Relaxed structures from a DFT study of atomic C adsorbed on Al/Co-terminated CoAl(110) precovered with 6.6 CO per nm²

They can include metastable forms and reference structures, such as a clean host or a free molecule. Learned potentials proposed many of the starting structures, and made any amorphous part.

A slab (Al32C7Co32O6), relaxed in rev-vdW-DF2 with the first 32 atoms held:
77
Lattice="9.8332 0 0 -3.2777 9.2708 0 0 0 22.5" pbc="T T F"
Al 0 0 6
Co 2.458 0 6
Al 4.917 0 6
Co 7.375 0 6
Co -0.819 2.318 6
Al 1.639 2.318 6
Co 4.097 2.318 6
Al 6.555 2.318 6
Al -1.639 4.635 6
Co 0.819 4.635 6
Al 3.278 4.635 6
Co 5.736 4.635 6
Co -2.458 6.953 6
Al 0 6.953 6
Co 2.458 6.953 6
Al 4.917 6.953 6
Co 0.819 1.159 8.007
Al 3.278 1.159 8.007
Co 5.736 1.159 8.007
Al 8.194 1.159 8.007
Al 0 3.477 8.007
Co 2.458 3.477 8.007
Al 4.917 3.477 8.007
Co 7.375 3.477 8.007
Co -0.819 5.794 8.007
Al 1.639 5.794 8.007
Co 4.097 5.794 8.007
Al 6.555 5.794 8.007
Al -1.639 8.112 8.007
Co 0.819 8.112 8.007
Al 3.278 8.112 8.007
Co 5.736 8.112 8.007
Co 2.464 0.008 10.034
Al 4.936 0.029 9.968
Co -0.814 2.301 10.012
Al 1.639 2.318 10
Co 4.091 2.334 10.012
Al 6.555 2.318 10.005
Co 0.813 4.628 10.034
Al 3.264 4.646 9.998
Co 5.718 4.637 10.013
Al 8.174 4.607 9.968
Co 7.371 6.942 10.034
Co 2.462 6.964 10.035
Al 4.917 6.953 10.002
Al -3.264 9.261 9.998
Co 4.116 9.269 10.013
Al 0 6.953 10.07
Al 3.272 1.211 12.028
Al 8.18 1.165 12.024
Al 0.005 3.425 12.027
Al 4.93 3.471 12.024
Co -0.96 5.602 12.007
Al 6.498 5.775 12.032
Al 3.335 8.131 12.032
Co 0.959 8.305 12.008
Co 0.813 1.147 12.058
Co 5.746 1.175 12.053
Co 2.464 3.488 12.058
Co 7.364 3.46 12.053
Al 1.627 5.795 12.064
Co 4.071 5.794 12.06
Al -1.628 8.112 12.064
Co 5.762 8.111 12.06
C 0 6.954 12.533
C 5.612 1.001 13.776
C 0.698 1.242 13.8
C 2.571 3.393 13.801
C 7.496 3.633 13.776
C 4.031 5.829 13.808
C 5.801 8.074 13.808
O 5.543 0.916 14.932
O 7.565 3.718 14.933
O 0.604 1.318 14.952
O 2.659 3.317 14.953
O 3.995 5.856 14.965
O 5.838 8.045 14.965

A slab (Al32C7Co32O6), relaxed in rev-vdW-DF2 with the first 32 atoms held:
77
Lattice="9.8332 0 0 -3.2777 9.2708 0 0 0 22.5" pbc="T T F"
Al 0 0 6
Co 2.458 0 6
Al 4.917 0 6
Co 7.375 0 6
Co -0.819 2.318 6
Al 1.639 2.318 6
Co 4.097 2.318 6
Al 6.555 2.318 6
Al -1.639 4.635 6
Co 0.819 4.635 6
Al 3.278 4.635 6
Co 5.736 4.635 6
Co -2.458 6.953 6
Al 0 6.953 6
Co 2.458 6.953 6
Al 4.917 6.953 6
Co 0.819 1.159 8.007
Al 3.278 1.159 8.007
Co 5.736 1.159 8.007
Al 8.194 1.159 8.007
Al 0 3.477 8.007
Co 2.458 3.477 8.007
Al 4.917 3.477 8.007
Co 7.375 3.477 8.007
Co -0.819 5.794 8.007
Al 1.639 5.794 8.007
Co 4.097 5.794 8.007
Al 6.555 5.794 8.007
Al -1.639 8.112 8.007
Co 0.819 8.112 8.007
Al 3.278 8.112 8.007
Co 5.736 8.112 8.007
Co 2.467 0.007 10.035
Al 4.936 0.028 9.968
Co 7.392 0 10.012
Co -0.812 2.3 10.013
Al 1.639 2.318 10.002
Co 4.089 2.335 10.013
Al 6.555 2.318 10.005
Co 0.811 4.629 10.034
Al 3.263 4.645 9.999
Co 5.719 4.636 10.012
Al 8.174 4.607 9.968
Co 7.37 6.945 10.034
Co 2.464 6.962 10.034
Al 4.917 6.953 10.001
Al -3.263 9.261 9.999
Al 0 6.953 10.071
Al 3.275 1.22 12.031
Al 8.184 1.17 12.024
Al 0.002 3.416 12.03
Al 4.927 3.465 12.024
Co -0.954 5.597 12.009
Al 6.505 5.783 12.027
Al 3.328 8.123 12.027
Co 0.954 8.309 12.009
Co 0.828 1.135 12.061
Co 5.748 1.173 12.054
Co 2.449 3.501 12.061
Co 7.363 3.462 12.054
Al 1.635 5.806 12.063
Co 4.089 5.784 12.059
Al -1.635 8.101 12.063
Co 5.745 8.121 12.059
C 0 6.953 12.534
C 5.615 0.984 13.775
C 0.876 1.109 13.809
C 2.395 3.533 13.809
C 7.493 3.648 13.776
C 4.225 5.705 13.801
C 5.614 8.197 13.802
O 5.546 0.887 14.931
O 7.561 3.743 14.932
O 0.918 1.083 14.966
O 2.349 3.564 14.965
O 4.336 5.638 14.952
O 5.507 8.259 14.953

A slab (Al32C7Co32O6), relaxed in rev-vdW-DF2 with the first 32 atoms held:
77
Lattice="9.8332 0 0 -3.2777 9.2708 0 0 0 22.5" pbc="T T F"
Al 0 0 6
Co 2.458 0 6
Al 4.917 0 6
Co 7.375 0 6
Co -0.819 2.318 6
Al 1.639 2.318 6
Co 4.097 2.318 6
Al 6.555 2.318 6
Al -1.639 4.635 6
Co 0.819 4.635 6
Al 3.278 4.635 6
Co 5.736 4.635 6
Co -2.458 6.953 6
Al 0 6.953 6
Co 2.458 6.953 6
Al 4.917 6.953 6
Co 0.819 1.159 8.007
Al 3.278 1.159 8.007
Co 5.736 1.159 8.007
Al 8.194 1.159 8.007
Al 0 3.477 8.007
Co 2.458 3.477 8.007
Al 4.917 3.477 8.007
Co 7.375 3.477 8.007
Co -0.819 5.794 8.007
Al 1.639 5.794 8.007
Co 4.097 5.794 8.007
Al 6.555 5.794 8.007
Al -1.639 8.112 8.007
Co 0.819 8.112 8.007
Al 3.278 8.112 8.007
Co 5.736 8.112 8.007
Co 2.458 0 10.036
Al 4.91 0.02 9.997
Co 7.375 0 9.994
Al 1.622 2.323 10.012
Co 4.086 2.325 10.016
Al 6.535 2.317 9.997
Co 8.992 2.288 10.01
Al -1.628 4.621 10.012
Co 0.819 4.636 10.034
Al 3.267 4.65 10.012
Co 5.736 4.636 10.036
Co -2.448 6.946 10.016
Al 0.017 6.948 10.012
Co 2.48 6.983 10.01
Al 4.937 6.954 9.997
Al -3.271 9.251 9.997
Co 2.321 3.574 11.944
Co -0.682 5.697 11.944
Al 8.145 1.089 12.003
Al 3.249 1.23 12.042
Al 4.84 3.48 12.042
Al 6.632 5.791 12.042
Al -1.61 8.041 12.042
Al 3.327 8.182 12.003
Co 0.837 1.081 12.057
Co 5.717 1.173 12.057
Al -0.216 3.172 12.13
Co 7.295 3.467 12.057
Co 4.177 5.804 12.057
Al 1.854 6.099 12.13
Co 5.755 8.099 12.057
Co 0.802 8.191 12.057
C 0.82 4.636 12.575
C 5.759 1.144 13.8
C 1.052 1.27 13.78
C 7.4 3.733 13.78
C 4.073 5.54 13.78
C 0.586 8.005 13.78
C 5.717 8.127 13.8
O 1.177 1.378 14.928
O 7.459 3.887 14.928
O 4.014 5.387 14.929
O 0.461 7.899 14.929
O 5.799 1.116 14.959
O 5.681 8.153 14.959

A slab (Al32C6Co32O6), relaxed in rev-vdW-DF2 with the first 32 atoms held:
76
Lattice="9.8332 0 0 -3.2777 9.2708 0 0 0 22.5" pbc="T T F"
Al 0 0 6
Co 2.458 0 6
Al 4.917 0 6
Co 7.375 0 6
Co -0.819 2.318 6
Al 1.639 2.318 6
Co 4.097 2.318 6
Al 6.555 2.318 6
Al -1.639 4.635 6
Co 0.819 4.635 6
Al 3.278 4.635 6
Co 5.736 4.635 6
Co -2.458 6.953 6
Al 0 6.953 6
Co 2.458 6.953 6
Al 4.917 6.953 6
Co 0.819 1.159 8.007
Al 3.278 1.159 8.007
Co 5.736 1.159 8.007
Al 8.194 1.159 8.007
Al 0 3.477 8.007
Co 2.458 3.477 8.007
Al 4.917 3.477 8.007
Co 7.375 3.477 8.007
Co -0.819 5.794 8.007
Al 1.639 5.794 8.007
Co 4.097 5.794 8.007
Al 6.555 5.794 8.007
Al -1.639 8.112 8.007
Co 0.819 8.112 8.007
Al 3.278 8.112 8.007
Co 5.736 8.112 8.007
Co 2.425 0.013 10.009
Al 9.825 0.005 10.012
Co -0.823 2.329 10.022
Al 1.639 2.318 10.007
Co 4.101 2.306 10.022
Al 6.555 2.318 10.012
Co 0.853 4.622 10.009
Al 3.285 4.63 10.012
Co 5.747 4.637 10.023
Al -1.625 4.656 10.007
Co 2.481 6.927 10.009
Al 0 6.953 9.999
Al 4.917 6.953 10.007
Co 7.353 6.979 10.009
Al 1.625 9.251 10.007
Co 4.086 9.269 10.023
Co -0.798 5.828 11.923
Co 0.798 8.079 11.923
Al 3.267 1.112 12.036
Al 8.17 1.172 12.02
Al 0.011 3.523 12.036
Al 4.941 3.463 12.019
Al 6.591 5.816 12.037
Al 3.242 8.09 12.037
Co 5.715 1.131 12.071
Co 0.792 1.179 12.06
Co 2.485 3.456 12.06
Co 7.396 3.505 12.071
Al 1.613 5.809 12.128
Co 4.114 5.781 12.06
Al -1.613 8.097 12.128
Co 5.719 8.125 12.06
C 5.61 0.98 13.802
C 0.642 1.303 13.798
C 2.636 3.333 13.798
C 7.501 3.655 13.802
C 4.143 5.753 13.808
C 5.69 8.153 13.808
O 0.524 1.404 14.946
O 2.754 3.232 14.946
O 5.556 0.899 14.958
O 7.555 3.736 14.958
O 4.163 5.735 14.965
O 5.671 8.172 14.965
